Simulation summary

Calculations on La6Ni4N6SbP3 (Amm2) with PET-OMat-S (machine-learned potential) yield a transverse elastic wave velocity in the polycrystal of 3.039 km/s and a Debye temperature from elastic constants of 397.4 K.

With MACE-MPA-0 (machine-learned potential), we obtain for Co5RhNi5 (P1) a transverse elastic wave velocity in the polycrystal of 3.439 km/s and a Debye temperature from elastic constants of 507.9 K.

Calculations on ordered Tl2S0.5Te0.25Se0.25 (P-1) with DFT-HSE06 (remark: doubtful: it relaxed to a cell whose proportions differ from the given one's by over 8%) yield a transverse elastic wave velocity in the polycrystal of 0.868 km/s and a Debye temperature from elastic constants of 87.86 K.

With PET-OMat-S (machine-learned potential), we obtain for MnCrFe4Pt2Pd4 (P-1) a transverse elastic wave velocity in the polycrystal of 2.548 km/s and a Debye temperature from elastic constants of 349.0 K.